Within rev-vdW-DF2, Sc6Sn2SiTe3 (C2/m) is found to have a DOS within ~0.4 eV of EF of 0.325 states/eV per atom.